First-principles data

Q: What does ωB97M-V/SMD//B3LYP-D4 with no outer waters give for the monocation [Co(CH2N5)(OH)(H2O)4]⁺ in water solution (octahedral, singlet, ligand bound by 1 ring N; ligand, in any protonation state: 5-aminotetrazolate) (remark: a structure keeps a stray imaginary mode)?
A: The intrinsic atomic orbital charge on Co is 1.43 e, the intrinsic atomic orbital charge on the 5-aminotetrazolate ligand is -0.57 e, the mean intrinsic atomic orbital charge per water ligand is 0.17 e, the intrinsic atomic orbital charge on the hydroxide ligand is -0.54 e and the intrinsic atomic orbital charge on the most positive H is 0.447 e.

Task: estimate the ωB97M-V/SMD//B3LYP-D4 with no outer waters result for the [Co(C2H3N3)2(H2O)4]3+ cation in aqueous media (octahedral, singlet, ligand bound by 2 ring N, protonated at ring N ×2; ligand, in any protonation state: 1,2,4-triazole).
Answer: intrinsic atomic orbital charge on Co 1.43 e, mean intrinsic atomic orbital charge per 1,2,4-triazole ligand 0.39 e, mean intrinsic atomic orbital charge per water ligand 0.20 e and intrinsic atomic orbital charge on the most positive H 0.454 e